Computed values

According to RPBE ΔSCF on r²SCAN+rVV10 geometries, a surface Ta atom (bonded to H and 10 Ta, and to C of the adsorbate; 0.1 Å above the adsorbate-free surface's top heavy atom; one of 3 alike) beside reacted MgCp2 (split into C10H8Mg (on Ta) and 2 × H (on Ta)) on clean Ta(110) (surface concentration Γ = 0.81 nm⁻²) (remark: its lab check passed, but had no case like this; other products may be lower) has an E_B(Ta 4f7/2) (E_F = 0, calibrated to one experimental line) of 22.02 eV and a Ta 4f7/2 relative binding energy (substrate line set to zero) of 0.45 eV.

At the RPBE ΔSCF on r²SCAN+rVV10 geometries level, a surface Ta atom (bonded to 5 N, and to 2 C of the adsorbate; 0.6 Å below the adsorbate-free surface's top heavy atom) beside intact adsorbed thiophene on bare cubic TaN(100), distorted (coverage 0.65 per nm²) (remark: its lab check passed, but had no case like this; the thin slab distorts; the surface is metastable, as it has a lower form; the slab is probably too thin, so it may be 0.4 eV off; its calibration, in a metal, may not carry over) shows an E_B(Ta 4f7/2) (E_F = 0, calibrated to one experimental line) of 23.80 eV.